According to RPBE, a single Pd adatom at a B step (with a triangular microfacet) of Ru(0001) (remark: the same calculation in r2SCAN+rVV10 missed its lab check on metal adatoms) has a step-foot adsorption energy, E_ads = E(slab+atom) − E(slab) − E(atom) of -3.561 eV.